Computed values

[r2SCAN] Sr3Ga4Sn4 [Immm]: formation energy = -0.46 eV per atom